Computed values

PBEsol+U+V (U and V by linear response) gives Sr2CrOsO6 (space group R-3) (element: Os) a highest PBEsol+U+V on-site magnetic moment of 2.36 Bohr magnetons. r2SCAN gives C₃H₇O₃Br (space group P1) an atomic volume of 11.9 Å3/atom. r2SCAN+rVV10 gives Ta₂Nb₂O₅F₁₀ (space group Imm2) a net magnetization of 0.00 μ_B/atom. r2SCAN predicts that Nb₅AuBeGa (space group Fmmm) has a D_calc of 9.31 g cm⁻³, a signed distance to the hull of all other phases (positive above) of 24 meV/atom, an atomization energy per atom of 5.50 eV per atom and a total density of states (TDOS) at EF of 0.78 per eV per atom. r2SCAN+rVV10 gives TlSbO₃ (space group I2₁3) a net magnetization of 0.00 μ_B/atom. r2SCAN gives LuRu₂In (space group Fm3̄m) (remark: the magnetic order is undecided) a maximum atomic magnetic moment μ_max of 0.24 Bohr magnetons, a volume magnetization μ0M of 0.09 T, an abs(P(EF)) of 20 % and a min(E_non-FM) − EFM of 2 meV per magnetic atom. r2SCAN+U gives Mn2SiO5 (space group C2/c) a D_calc of 4.34 g cm⁻³. r2SCAN+U gives K₃FeIF₅ (space group P4/m) a D_calc of 2.99 g cm⁻³ and a signed distance to the hull of all other phases (positive above) of 253 meV/atom.